harmonic transition-state theory on RPBE//rev-vdW-DF2 gives the reaction AlH2(Me-amd)* → AlH2* + Me-amd* on Al/Ir-terminated IrAl(110) (Me-amd: N,N'-dimethylacetamidinate) (remark: a bond is so stretched that an adsorbate may be little more than its pieces; the barrier may be far too high, as the path may not begin at the reactant's lowest pose; DFT didn't follow the whole path) a log10 of the forward rate constant in s⁻¹ at 200 °C of -15.6, a log10 of the forward rate constant in s⁻¹ at 300 °C of -11.2, a log10 of the forward rate constant in s⁻¹ at 400 °C of -8.0 and a log10 of the reverse rate coefficient in s⁻¹ per surface site at 300 °C, for unit coverages of the reacting species of 4.1. HSE06 on r2SCAN geometries gives a Zn atom (bonded to 4 O; 2.47 Å from the defect) at interstitial H (charge -1; as a hydroxyl; nearest metals Ga at 2.3 Å, Zn at 2.5 Å, Zn at 2.5 Å, Zn at 2.5 Å and Ga at 2.6 Å) in non-crystalline In–Ga–Zn oxide with [In]:[Ga]:[Zn] = 4:2:3 (remark: such values missed their lab check; a learned potential made the glass; it may ionize in a larger cell; metals trap two of the electrons, and in HSE06 such forms are almost never as stable as charge +1) a ⁶⁷Zn quadrupole coupling C_Q (eQV_zz/h) of -16.6 MHz. transition-state theory on optB88-vdW//r2SCAN+rVV10 predicts that the reaction Hf(NMe2)4 → C8H23HfN4* + H* (by C-H scission; Hf(NMe2)4 = tetrakis(dimethylamido)hafnium) at a full inhibitor layer of methanesulfonic acid (bound by MeSO3H → CH3SO3* + ½ H2; 5.4 per nm²) on pristine Cu(111) (1.48 nm² surface unit cell, gas-phase pressure of 10 Pa) (remark: not checked against measurements; an inhibitor lifts off the surface, over an unknown barrier; an unconfirmed saddle; includes a rearrangement of the surface; the inhibitors move aside, over an unknown barrier; the reference layer relaxed to a lower form; with estimated vibrations) has an Arrhenius parameter E$_a$ for the rate constant from the adsorbed state at 250 °C of 0.88 eV, a log10[k(250 °C)/s⁻¹] for the adsorbed precursor state reacting of 1.5, a log10(k$_{rev}$/s⁻¹) at 250 °C of -3.5 and a log10 of the reaction probability at 250 °C of -10.8. ωB97M-V//ωB97X-D3(BJ) predicts that the gas-phase dissociative electron attachment e⁻ + WF5(NEtMe) → WF5 + NEtMe⁻ (remark: not checked against measurements) has a thermodynamic energy threshold E$_{thr}$ at 0 K of 2.38 eV. PBE0-D3(BJ)/SMD//B3LYP-D4 gives aqueous-phase Hf–N bond scission by F⁻ in the model cluster Hf(OH)$_3$-NH$_2$ for the oxidised surface of hafnium nitride (3 additional explicit waters, etchant concentration 1 mol/L, via initial coordination of the entering group to the metal) (remark: this method missed its lab check; includes the metal's uptake of water; the metal may hold too few waters) a reactant-complex free energy at 25 °C, referenced to the free reactants of -90.2 kJ/mol, a first transition-state free energy referenced to the reactants at infinite separation (hafnium–fluorine bond formation, 25 °C) of -57.4 kJ/mol, a G(intermediate) − G(separated reactants) at 25 °C (bond intact, new non-aqua ligand on the metal) of -124.7 kJ/mol, a Gibbs energy at 25 °C of the second transition state, where the hafnium–nitrogen bond breaks, referenced to infinitely separated reactants of -82.7 kJ/mol and a ΔG(separated reactants → product complex) at 25 °C of -108.8 kJ/mol. r2SCAN+rVV10 on rev-vdW-DF2 geometries gives an ordered monolayer of the aminosilane C10H17NSi (O-H* + R-SiMe2(NMe2) → O-SiMe2R* + HNMe2, R = phenyl) on (0001) surface of β-Si$_3$N$_4$ with OH and NH coverages of 6.0 and 6.0 nm⁻² (surface density 2 molecules per nm², 1 in each cell) (remark: not checked against measurements) a per-molecule reaction energy ΔE$_r$ (from the uncoated surface and gaseous reactant, ΔE$_r$ < 0 favorable) of -1.21 eV. HSE06 hybrid DFT gives the vacancy–H complex (V$_\text{O}$–H$_\text{i}$) in alpha-quartz silica (lowest-energy structure taken separately for each charge) (remark: not checked against measurements) a Fermi level above E$_V$ at which the stable charge state changes between +1 and -1, for a hydrostatic volume change of -1.5% of 5.213 eV, a Fermi level above E$_V$ at which the stable charge state changes between +1 and -1, for a hydrostatic volume change of +1.5% of 5.195 eV, a Fermi level above E$_V$ at which the stable charge state changes between +1 and -1, with -2% biaxial strain in the (001) plane of 5.230 eV, a Fermi level above E$_V$ at which the stable charge state changes between +1 and -1, with +2% biaxial strain in the (001) plane of 5.171 eV, a (+1/-1) charge transition level above the VBM at -1% strain under uniaxial stress along [100], most favorable defect orientation of 5.222 eV and a (+1/-1) charge transition level above the VBM at +1% strain under uniaxial stress along [100], most favorable defect orientation of 5.196 eV. DFT (PBEsol) predicts that a free-standing 3.02 nm thick (111) film of cobalt aluminide [Pm$\bar{3}$m] (37-atomic-layer slab, Al termination on both surfaces, 300 K, current ∥ [10$\bar{1}$], atomic-sphere projection) has a relative contribution of atomic layer 1 from the top (aluminum) to the ballistic conductance of 1.0 %, a relative contribution of atomic layer 2 from the top (cobalt) to the ballistic conductance of 10.3 %, a relative contribution of atomic layer 3 from the top (aluminum) to the ballistic conductance of 0.4 %, a relative contribution of atomic layer 4 from the top (cobalt) to the ballistic conductance of 4.9 %, a relative contribution of atomic layer 5 from the top (aluminum) to the ballistic conductance of 0.2 % and a relative contribution of atomic layer 6 from the top (cobalt) to the ballistic conductance of 4.4 %. scalar-relativistic CCSD(T) gives the helium–iodine neutral-atom pair in isolation (lowest electronic state found, classical scattering, repulsive part of the potential, vs. center-of-mass energy) (remark: not checked against measurements) a momentum transfer cross-section σ$_{mt}$ at a collision energy of 100 eV of 1.90 Å², a momentum transfer cross-section σ$_{mt}$ at a collision energy of 300 eV of 0.958 Å², a momentum transfer cross-section σ$_{mt}$ at a collision energy of 1000 eV of 0.378 Å² and a momentum transfer cross-section σ$_{mt}$ at a collision energy of 3000 eV of 0.141 Å². scalar-relativistic Hartree-Fock gives an isolated pair of neutral Ge and Sb atoms (lowest electronic state found, head-on collision, by centre-of-mass energy) (remark: not checked against measurements) a minimum interatomic separation R$_{min}$ in a collision at 1 eV of 2.050 Å, a minimum interatomic separation R$_{min}$ in a collision at 3 eV of 1.910 Å, a minimum interatomic separation R$_{min}$ in a collision at 10 eV of 1.674 Å, a minimum interatomic separation R$_{min}$ in a collision at 30 eV of 1.421 Å, a minimum interatomic separation R$_{min}$ in a collision at 100 eV of 1.134 Å and a minimum interatomic separation R$_{min}$ in a collision at 300 eV of 0.898 Å. HSE06 (partly with r2SCAN force constants) + T-matrix and Boltzmann transport gives N on the O site (N$_\text{O}$) in rutile tin dioxide [P4$_2$/mnm] (uncharged, 1 unpaired spin per defect, 1×10^20 defects per cm³, mean over directions) (remark: the same calculation in r2SCAN missed its lab check; leaves out scattering by the defect's spin or reorientation) a phonon thermal conductivity at room temperature with mean free paths limited to 20 nm by boundary scattering of 12.1 W/mK, a phonon thermal conductivity at room temperature with mean free paths limited to 100 nm by boundary scattering of 23.4 W/mK and a phonon thermal conductivity at room temperature with mean free paths limited to 1000 nm by boundary scattering of 37.1 W/mK. r2SCAN + a Boltzmann size-effect model gives CrB-type NbB [Cmcm] ((101) top surface, current along [10-1], single crystal with fully diffuse surfaces) (remark: not checked against measurements; its bulk resistivity comes from a calculation that missed its lab check) a ρ$_{film}$ (5 nm, 295 K) of 22.7 micro-ohm cm, a ρ$_{film}$ (10 nm, 295 K) of 16.8 micro-ohm cm and a ρ$_{film}$ (20 nm, 295 K) of 13.6 micro-ohm cm. LC-ωPBE-D3(BJ)/SMD//B3LYP-D4 gives acidic Si–O hydrolysis (cluster: Si(OH)$_3$-OSiF$_3$, model for: SiO$_2$, etchant: aq. H$_3$O⁺) (plus 3 explicit H2O, etchant conc. 1 M, proceeding associatively) (remark: this method missed its lab check; probably too high, as the hydronium must stay beside the bond) a reactant-complex free energy at 25 °C, referenced to the free reactants of 32.0 kJ/mol, a first transition-state free energy referenced to the reactants at infinite separation (silicon–oxygen bond formation, 25 °C) of 69.3 kJ/mol, a ΔG(separated reactants → intermediate adduct) at 25 °C of 66.5 kJ/mol, a ΔG(TS2, Si–O cleavage + H transfer) vs. separated reactants at 25 °C of 79.7 kJ/mol and a ΔG(separated reactants → product complex) at 25 °C of 51.1 kJ/mol. DD-r2SCAN predicts that S on Si's site in diamond cubic Si [Fd-3m] (net spin 0 μB at charge +2 and 1 μB at charge +1) (remark: such values missed their lab check) has an emission FWHM at 0 K for electron capture in charge state +2 of 0.08 eV and a 0 K emission peak width (FWHM) for capture of a VBM hole by the +1 charge state of 0.08 eV. r2SCAN+rVV10 predicts that Mg-Zr co-doped wurtzite GaN with 16.7% Mg and 16.7% Zr on the cation sites ((0001) film, in-plane biaxial strain +2%, a single quasi-random Ga$_{32}$Mg$_8$Zr$_8$N$_{48}$ configuration) has a volume per cation of 24.87 Å³, a c/a axial ratio of 1.524, a mean dimensionless internal parameter, u of 0.3930 and an in-plane film stress, averaged over the two in-plane directions (tensile > 0) of 5.8 GPa. DFT-LDA predicts that titanium-doped tetragonal-phase HfO$_2$ (P42/nmc), doping level 6.25% of cation sites (epitaxial constraint: polar phase (001), biaxial strain -1%, orientation of lowest energy for this phase, 1 SQS, Hf$_{30}$Ti$_2$O$_{64}$) (remark: not checked against measurements; the tetragonal cell is distorted, and is tetragonal only on average) has a mean optical dielectric constant of 5.28. rev-vdW-DF2 gives SiHN(C(CH3)(NCH3))(CH3) adsorbed on Ru/Si-terminated CsCl-type RuSi(110) (remark: this method missed its lab check) a formation energy referenced to gas-phase CH$_4$, NH$_3$, SiH$_4$ and H$_2$ of 2.40 eV. transition-state theory on RPBE with r2SCAN+rVV10's prefactor predicts that an Al monomer at an A step, the kind with square microfacets, on Al(111) (remark: the same calculation in r2SCAN+rVV10 missed its lab check on barriers) has an interlayer mass-transport rate per path, hopping mechanism, downward, at 25 °C of 2.6e+06 s⁻¹, an interlayer mass-transport rate per path, hopping mechanism, downward, at 100 °C of 4.6e+07 s⁻¹, an interlayer mass-transport rate per path, hopping mechanism, downward, at 250 °C of 1.2e+09 s⁻¹ and an interlayer mass-transport rate per path, hopping mechanism, downward, at 400 °C of 7.7e+09 s⁻¹. r2SCAN+rVV10 predicts that the Si_2Ge≡Si• center near the nitrided SiO$_2$/Si$_{0.75}$Ge$_{0.25}$(110) interface (Si$_{0.75}$Ge$_{0.25}$ strained to match Si) (0.9 Å into the Si0.75Ge0.25 from interface 2, total charge 0, reaction: Si• + H2 → Si-H + H) (remark: one path at one site in one model; the released atom ends up bonded, not free; the same calculation in HSE06 missed its lab check) has an activation barrier in the forward direction of 0.91 eV, a reverse barrier of 0.57 eV and a reaction energy, ΔE of 0.34 eV. harmonic transition-state theory on r2SCAN+rVV10//rev-vdW-DF2 gives the reaction Ta(CH3O)N* → Ta(CH3O)* + N* on N-terminated ε-TaN(10-11) (remark: the same calculation in rev-vdW-DF2 missed its lab check on barriers; the saddle has no imaginary mode on a rigid slab) a log10 of the forward rate constant in s⁻¹ at 200 °C of -2.4, a log10 of the forward rate constant in s⁻¹ at 300 °C of 0.3, a log10 of the forward rate constant in s⁻¹ at 400 °C of 2.2 and a log10 of the reverse rate coefficient in s⁻¹ per surface site at 300 °C, for unit coverages of the reacting species of 8.7. optB88-vdW//r2SCAN+rVV10 predicts that the reaction Hf(NMe2)4 → C8H23HfN4* + H* (by C-H scission; Hf(NMe2)4 = tetrakis(dimethylamido)hafnium) at a full inhibitor layer of butanal (bound by butanal → C4H7O* + H*; 3.8 per nm²), less one molecule per cell, on bare C54 TiSi$_2$(001) surface (supercell area of 1.57 nm²) (remark: not checked against measurements; a product has no bond to the surface, and might desorb; the inhibitors move aside, over an unknown barrier; the slab has a lower form) has a reaction energy before product desorption, relative to the separated reactants of -0.20 eV. r2SCAN on r2SCAN+rVV10 geometries gives a surface Si atom (bonded to 3 Co, and to N of the adsorbate; 0.2 Å above the adsorbate-free surface's top heavy atom) beside intact adsorbed trisilylamine on bare CoSi2(111), ending in a Si-Co-Si trilayer (coverage 0.91 per nm²) (remark: at best metastable, as a reacted form is lower) a ground-state q$_{Bader}$(Si) of 0.81 e and a Bader charge on Si in the core-hole state, including the charge of the hole of -0.01 e. r2SCAN meta-GGA predicts that Zn-Zr co-doped wurtzite AlN with 16.7% Zn and 16.7% Zr on the cation sites ((0001) film, in-plane biaxial strain -3%, a single quasi-random Al$_{32}$Zn$_8$Zr$_8$N$_{48}$ configuration) (remark: the same calculation in r2SCAN+rVV10 missed its lab check) has an electromechanical coupling factor kt² of 4.6 %. HSE06 hybrid DFT gives a threefold-coordinated Si atom with one dangling bond and three O neighbours, near the interface between SiO$_2$ and Si(111) (at a depth of 4.8 Å in amorphous SiO$_2$ from interface 2) (remark: one site in one model; shallow levels aren't counted) a stable charge state q for E$_F$ = E$_V$ (Si) of 1 e and a stable charge state at the Si CBM of 0.00 e. PBE0-D3(BJ)/SMD//B3LYP-D4 with 12 explicit outer waters predicts that the reaction [Ru(H$_2$O)$_6$]²⁺ + NH$_3$ ⇌ [Ru(NH$_3$)(H$_2$O)$_5$]²⁺ + H$_2$O in aqueous solution (remark: the same calculation in ωB97M-V/SMD missed its lab check; the method's mean absolute error on like measurements is 2.2 log units; a structure keeps a stray imaginary mode) has a log10 of the stability constant at 25 °C of 10.3. r2SCAN meta-GGA predicts that a Ga atom (bonded to 4 O; 3.52 Å from the defect) at interstitial H (charge -1; as H on metal; nearest metals Ga at 1.5 Å, Zn at 2.2 Å, Zn at 2.3 Å, Zn at 2.9 Å and Zn at 3.4 Å) in amorphous Ga-Zn oxide (Ga:Zn = 1:2) (remark: not checked against measurements; a learned potential made the glass; usually not the lowest form at this charge; without the cell's charged background, about 0.2 eV higher per unit of positive charge; with the core hole its sign may differ) has an initial-state Ga 1s core-level binding energy shift relative to the Ga average in the defect-free film of 0.37 eV and an initial-state Ga 1s core-level binding energy shift relative to the same atom in the defect-free structure of 0.14 eV. DD-PBE0 on HSE06 geometries predicts that Ge on the Zr site (Ge$_\text{Zr}$) in m-zirconia (charge +1, spin 1/2, about C1 symmetry, nucleus: O with 1 Ge at 1.92 Å and 3 Zr at 2.26 to 2.79 Å, 2.47 Å from the atom with the most spin) has an isotropic part of the ¹⁷O hyperfine tensor of -15.4 MHz, an anisotropic ¹⁷O hyperfine coupling constant b (A∥ = a + 2b) of -17.9 MHz, an eQV_zz/h at the ¹⁷O nucleus of -4.51 MHz and a Voronoi spin population of the atom of 0.106 electrons. rev-vdW-DF2 predicts that the reaction Cu(cod)* → Cu(cyclo[CH2CH2CHCHCH2CHCHCH])* + H* on Al-terminated θ-CuAl2(001) (cod: 1,5-cyclooctadiene) (remark: the barrier may be too low, as DFT didn't follow the whole path) has a C–H distance in the transition state, breaking bond of 1.54 Å, a rigid-slab imaginary frequency at the first-order saddle point, given as a positive number of 1024 cm⁻¹, a net charge on the adsorbate at the saddle point (Bader partitioning) of -1.38 e and a ZPE(TS) − ZPE(reactant state) of -0.16 eV. r2SCAN meta-GGA predicts that P at the Σ9 (221)[1-10] symmetric tilt grain boundary in fcc Rh (interstitial, 4.62 solute atoms per nm²) has a shortest P–Rh interatomic distance of 2.24 Å, a shortest P–P interatomic distance of 2.69 Å, a Bader charge q$_B$ of the P impurity of 0.18 e and a normal expansion relative to the clean grain boundary of 0.41 Å. RPBE//r2SCAN+rVV10 gives the reaction 1/2 H2(g) → H(surface) on initially bare W(110), after adsorbing 3.5 H per nm² (0.85 nm² cell) (remark: r2SCAN+rVV10 missed its lab check) an integral reaction energy at this coverage, averaged from zero coverage of -0.62 eV and a mean energy change of the reaction on going from 1.2 nm⁻² to this coverage of -0.63 eV. HSE06 hybrid DFT predicts that N occupying the oxygen site in amorphous 1:1:2 In-Ga-Zn oxide (E$_F$ − E$_{CBM}$ = 0, vs. ½N$_2$ and ½O$_2$) (remark: a learned potential made the glass; not checked against measurements, and a related check on crystals missed; a single hole may be bound too weakly) has a root-mean-square deviation of the formation energy from its site average, charge 0 of 0.19 eV. HSE06 hybrid DFT gives Zn-Ti co-doped wurtzite AlN with 12.5% Zn and 12.5% Ti on the cation sites (no applied stress, one SQS realization with cell contents Al$_{36}$Zn$_6$Ti$_6$N$_{48}$, uniformly poled (one domain)) (remark: not checked against measurements) a piezoelectric stress coefficient e$_{33}$ of 1.71 C m⁻², a piezoelectric stress coefficient e$_{31}$ of -0.57 C m⁻², a piezoelectric stress coefficient e$_{15}$ of -0.24 C m⁻² and an effective piezoelectric stress coefficient e$_{31}$,f of a clamped film of -1.25 C m⁻².